Simulation summary

crystal & symmetry & method & remark & alloy formation enthalpy from the C2/c parent compounds CaGa$_{4}$O$_{7}$ and CaAl$_{4}$O$_{7}$ [meV atom⁻¹] \\
\hline
CaAlGa$_{3}$O$_{7}$ & P1, no. 1 & B1WC & doubtful: it includes the strain energy of another functional's geometry & 2.201 \\
Ca$_{2}$Al$_{7}$GaO$_{14}$ & P1, no. 1 & r2SCAN+D3(BJ)-ATM & doubtful: it includes the strain energy of another functional's geometry & 0.776 \\